BEEF-vdW on rev-vdW-DF2 geometries gives an ordered monolayer of the thiol C6H6S (R-SH → RS* + ½ H2, R = phenyl) on clean copper (100) surface (remark: not checked against measurements; without the metal adatoms that real thiolates bind; a small difference, which magnifies errors) a ΔE_rxn per additional molecule for a coverage change from 3.94 to 4.51 nm⁻² (exothermic if negative) of -0.6 eV and a ΔE_rxn per additional molecule for a coverage change from 4.51 to 5.26 nm⁻² (exothermic if negative) of 0.1 eV.
r2SCAN+rVV10 gives a single Pt atom on free-standing graphene with a three-atom vacancy (remark: this method missed its lab check) an E_ads at the most favorable site, referenced to the isolated atom, positive for binding of 8.74 eV, a formation energy at the most stable site, referenced to bulk Pt of -2.63 eV and an energy change from an adatom on the pristine sheet to the most stable site of -6.99 eV.
HSE06 predicts that Ta-site P in B-tantalum pentoxide (remark: the host's gap is unsure) has an ε(0/-2) − Ev of 4.33 eV and an Ec − ε(0/-2) of 0.43 eV.
CCSD(T)//PBE0-D3(BJ) predicts that the gas-phase reaction BMe3 + H2O → BMe2(OH) + CH4 has a reaction enthalpy change, ΔH_rxn (298 K) of -136.2 kJ/mol.